DFT results

Ir2Mg3RhSn3 (P-62m, #189), using the Mg3Ir2RhGa3 cell parameters
functional: HSE06 hybrid DFT
density of states within about 0.2 eV of the Fermi level: 0.281 states/eV per atom

CuNiTi (I4mm, #107)
functional: HSE06 hybrid DFT
density of states within about 0.2 eV of the Fermi level: 0.311 states/eV per atom
mean Fermi velocity: 5.194 10⁵ m/s

AlTa2W (P42/mmc, #131)
functional: HSE06 hybrid DFT
density of states within about 0.2 eV of the Fermi level: 0.864 states/eV per atom

InPb (P4/mmm, #123), using the InSn cell parameters
functional: HISS
density of states within about 0.2 eV of the Fermi level: 0.410 states/eV per atom
mean Fermi velocity: 13.01 10⁵ m/s

Ta3WZr2 (R-3m, #166)
functional: DFT (PBEsol)
density of states within about 0.2 eV of the Fermi level: 1.470 states/eV per atom
shear modulus (Hill average): 47.44 GPa
Young's modulus (Hill average): 130.6 GPa
elastic constant C11: 230.2 GPa
elastic constant C12: 131.7 GPa
elastic constant C13: 152.4 GPa

B2Ir2LaN (I4/mmm, #139)
functional: HSE06 hybrid DFT
density of states within about 0.2 eV of the Fermi level: 0.099 states/eV per atom
shear modulus (Hill average): 105.9 GPa
Young's modulus (Hill average): 278.2 GPa
elastic constant C11: 362.1 GPa
elastic constant C12: 199.1 GPa
elastic constant C13: 184.0 GPa

Ge2SrZn2 (C2/m, #12)
functional: HSE06 hybrid DFT
density of states within about 0.2 eV of the Fermi level: 0.069 states/eV per atom

NiPdSn4 (P4/mmm, #123), using the PdAuSn4 cell parameters
functional: HSE06 hybrid DFT
density of states within about 0.2 eV of the Fermi level: 0.375 states/eV per atom

AuB2Nb2 (Cmmm, #65)
functional: r2SCAN meta-GGA
density of states within about 0.2 eV of the Fermi level: 0.341 states/eV per atom
Drude plasma energy (mean over directions): 4.327 eV
resistivity times mean free path, ρλ (mean over directions): 15.15 10⁻¹⁶ Ω m²

InNZr2 (R-3m, #166)
functional: HSE06 hybrid DFT
density of states within about 0.2 eV of the Fermi level: 0.337 states/eV per atom
mean Fermi velocity: 4.814 10⁵ m/s

titanium triselenide (P21/m, #11), under +1.2% shear between [010] and [100]
functional: rVV10
density of states within about 0.2 eV of the Fermi level: 0.188 states/eV per atom
energy relative to the unstrained cell: 0.181 meV/atom
shear stress: 0.227 GPa

rock-salt gallium monotelluride (Fm-3m, #225), biaxial ε∥ = +1.5%, (001) plane
functional: PBEsol+SOC
density of states within about 0.2 eV of the Fermi level: 0.410 states/eV per atom
mean Fermi velocity: 11.02 10⁵ m/s

HfLi2Ti (P4mm, #99)
functional: HSE06 hybrid DFT
density of states within about 0.2 eV of the Fermi level: 0.500 states/eV per atom
mean Fermi velocity: 3.774 10⁵ m/s

Ge2PtZr (P4/nmm, #129)
functional: vdW-DF3-opt1
density of states within about 0.2 eV of the Fermi level: 0.502 states/eV per atom

MgOSc2Y (P4/mmm, #123)
functional: MS-PBEl
density of states within about 0.2 eV of the Fermi level: 0.602 states/eV per atom

Rh3Ag2Sb (P-3m1)
functional: optB86b-vdW
density of states within about 0.2 eV of the Fermi level: 0.899 states/eV per atom

Sc2CH2 (P-3m1, #164), +1% biaxial strain in (0001), no Poisson relaxation
functional: WC
density of states within about 0.2 eV of the Fermi level: 0.146 states/eV per atom
energy relative to the unstrained cell: 1.620 meV/atom
mean in-plane stress, positive in tension: 3.182 GPa

MgLa (P4/nmm)
functional: mBEEF
density of states within about 0.2 eV of the Fermi level: 1.048 states/eV per atom

CuIn3Sb2S2 (P-4m2)
functional: r2SCAN+SOC
density of states within about 0.2 eV of the Fermi level: 0.142 states/eV per atom

N3Ta4 (I4/mmm, #139)
functional: r2SCAN+D3(BJ)-ATM+SOC
density of states within about 0.2 eV of the Fermi level: 0.271 states/eV per atom

AlGaSc (Pmma, #51)
functional: DFT-LDA
density of states within about 0.2 eV of the Fermi level: 0.402 states/eV per atom

AuRh2Zn3 (Cmmm, #65)
functional: DFT (PBEsol)
density of states within about 0.2 eV of the Fermi level: 0.205 states/eV per atom
shear modulus (Hill average): 71.29 GPa
Young's modulus (Hill average): 189.2 GPa
Poisson's ratio (Hill average): 0.327
longitudinal speed of sound in a polycrystal: 4.797 km/s
transverse speed of sound in a polycrystal: 2.431 km/s

Zr2MnVPt4 (Cmmm)
functional: r2SCAN+rVV10
density of states within about 0.2 eV of the Fermi level: 0.580 states/eV per atom
spin polarisation near the Fermi level: 5.09 %
largest spin moment on one atom: 4.089 μB

CaLa2Zn (P4/mmm, #123)
functional: HSE06 hybrid DFT
density of states within about 0.2 eV of the Fermi level: 0.656 states/eV per atom

AlGaZr8 (P4/m, #83)
functional: r2SCAN+SOC
density of states within about 0.2 eV of the Fermi level: 1.178 states/eV per atom

HfMo4Zr (F-43m, #216)
functional: mBEEF
density of states within about 0.2 eV of the Fermi level: 0.524 states/eV per atom

Hf2Mo2V (R-3m, #166), uniaxial [11-20] strain of +3.6%, laterally clamped
functional: r2SCAN meta-GGA
density of states within about 0.2 eV of the Fermi level: 1.025 states/eV per atom
energy relative to the unstrained cell: 14.30 meV/atom
uniaxial stress, positive in tension: 7.291 GPa

Al2Mo3W3 (Pmm2, #25)
functional: TM
density of states within about 0.2 eV of the Fermi level: 0.440 states/eV per atom

NiTe (R-3m)
functional: rVV10
density of states within about 0.2 eV of the Fermi level: 0.598 states/eV per atom
mean Fermi velocity: 5.694 10⁵ m/s

Al2Ru5 (R-3m, #166)
functional: r2SCAN-L
density of states within about 0.2 eV of the Fermi level: 0.812 states/eV per atom
spin polarisation near the Fermi level: -4.34 %
largest spin moment on one atom: 1.313 μB

Ta3Pd2 (I4/mmm), +1% biaxial strain in the (001) plane
functional: r2SCAN meta-GGA
density of states within about 0.2 eV of the Fermi level: 0.678 states/eV per atom
mean in-plane stress, positive in tension: 2.824 GPa

HfTaMo2 (Fm-3m)
functional: r2SCAN meta-GGA
density of states within about 0.2 eV of the Fermi level: 1.156 states/eV per atom
mean Fermi velocity: 5.409 10⁵ m/s
Drude plasma energy (mean over directions): 8.057 eV
resistivity times mean free path, ρλ (mean over directions): 5.114 10⁻¹⁶ Ω m²